{"compound": "Si2SnGe", "space_group": "P-4m2", "method": "DFT-LDA", "remark": "doubtful: it includes the strain energy of another functional's geometry", "energy of mixing from SiSn and SiGe in the F-43m structure [meV/atom]": 34.71}
{"compound": "Hf3S4Se2", "system": "neutral Se_S (site 2 of 4) in a sheet, 27-atom host supercell", "method": "hybrid DFT (HSE06)", "calculated widest gap near the Fermi level [eV]": 1.685, "calculated gap between filled and empty levels [eV]": 1.685}
{"compound": "BaSrO4", "space_group": "Pmn21", "method": "DFT (r2SCAN)", "hole mass (harmonic mean over directions) [m_e]": 2.323}
{"compound": "orthorhombic Ag2O3 (silver(III) oxide)", "space_group": "Fdd2, #43", "system": "(010) surface plane, 12.9 Å thick layer", "method": "PBE+D3", "electron affinity [eV]": 6.7}
{"compound": "trigonal TiTaNb2N4", "space_group": "P3m1, #156", "system": "Zr_Ta, 1-in-4 replacement", "method": "DFT (PBE)", "density of states within about 0.4 eV of the Fermi level [states/eV per atom]": 0.320}
{"compound": "rutile GeO2", "space_group": "P42/mnm", "system": "In substituting for Ge, 1 in 8", "method": "SevenNet-0 (machine-learned potential)", "substitution energy [eV]": 2.5}
{"compound": "trigonal Al4PAs2Sb", "space_group": "P3m1, #156", "system": "(11-20) surface plane, 4.1 Å thick layer", "method": "vdW-DF-cx", "electron affinity [eV]": 3.5}
{"compound": "hexagonal LiAg3", "space_group": "P63/mmc, #194", "system": "neutral Li_i, Ag-rich chemical potentials, 24 atoms per supercell, biaxial ε_∥ = +3% in (0001)", "method": "DFT (PBEsol)", "formation energy [eV]": 1.4}
{"compound": "cubic CsRbSnI6", "space_group": "F-43m, #216", "method": "DFT-LDA", "remark": "doubtful: the cell and its end members may not have kept one structure", "energy of mixing from Cs2SnI6 and Rb2SnI6 in the Fm-3m structure [meV/atom]": 0.025}
{"compound": "monoclinic Ga3Al2P4As", "space_group": "Cm, #8", "system": "(010) surface plane, 7.8 Å thick layer", "method": "DFT (r2SCAN)", "electron affinity [eV]": 4.2}
{"compound": "trigonal MoNbAs2", "space_group": "P-3m1, #164", "system": "(10-10) surface plane, 8.6 Å thick layer", "method": "DFT (PBEsol)", "density of states within about 0.2 eV of the Fermi level [states/eV per atom]": 0.767}
{"compound": "monoclinic BaGa2As2", "space_group": "P21/c, #14", "system": "(010) surface plane, 10.1 Å thick layer", "method": "PBE0@PBE", "electron affinity [eV]": 3.0}